At the r²SCAN level, chalcopyrite BeSnAs₂(116) surface in I4̄2d, No. 122 shows a surface energy of 0.90 J/m2. According to r²SCAN+D4, Sb₃Te₄(0001) surface in R3̄m, No. 166 has a surface energy of 0.15 J/m2.